DFT results

Crystal, Symmetry, Method, Unscreened plasma frequency [eV], rms band velocity at the Fermi level [×10⁵ m/s], Figure of merit ρ_0λ [×10⁻¹⁶ Ω m²], Smallest principal plasma frequency [eV], Largest principal value of ω_p [eV], Best-axis ρλ [×10⁻¹⁶ Ω m²]
YPt2O6 (yttrium platinum oxide), #162, DFT-r2SCAN, 1.41, 1.32, 34.2, 1.15, 1.81, 21.1
Y3Ga4Si2, C2/m, DFT-r2SCAN, 3.86, 6.89, 23.7, 3.32, 4.13, 21.3
MnPdTe4 (manganese palladium telluride), #12, r2SCAN+rVV10, 3.51, 5.58, 24.0, 3.10, 3.74, 20.4
Zr2IrSi2, C2/m, DFT-r2SCAN, 2.74, 3.42, 24.5, 2.29, 3.26, 18.2